Calculated properties

According to r2SCAN+rVV10, Cd2Hg2SeTe3 [P3m1] has a formation energy per atom of -0.34 eV/atom.
At the r2SCAN meta-GGA level, ordered ZnSi0.75Ge0.25N2 [P1, No. 1] (at 3 GPa) shows an average volume per atom of 10.4 Å^3/atom.
According to DFT (PBEsol), HfZr3N [Pm-3m] has a frequency of the lowest Γ-point optical mode (negative values denote imaginary frequencies) of 142.0 1/cm, an electron-phonon coupling parameter of 0.496 and an electron mean free path (EMFP) at 300 K of 4.252 nm.
At the r2SCAN+rVV10+SOC level, ordered In0.8Al0.2As0.6Sb0.4 [R3m, No. 160] (-0.75% biaxial strain in the (0001) plane) shows a density of states N(E) averaged over approximately E_F ± 0.2 eV of 0.017 states/eV per atom.
According to MACE-MPA-0 (machine-learned potential), calcium scandium hafnium oxide (CaSc2HfO6) [R-3, No. 148] has an average volume per atom of 14.4 Å^3/atom.
According to MACE-MPA-0 (machine-learned potential), tetragonal Cu3AsS4 (+3% uniaxial strain along [100]) has a frequency of the lowest Γ-point optical mode (negative values denote imaginary frequencies) of 76.84 1/cm.
At the HSE06 hybrid DFT level, ZnAs2 [Pna21] (on the lattice of ZnP2) shows a calculated bandgap energy of 1.63 eV. In experiments on unstrained ZnAs2 (P21/c), the band gap is 0.9 eV (298 K).
According to HSE06+D3(BJ), Nb2S3Se [Pm] has an average volume per atom of 18.7 Å^3/atom.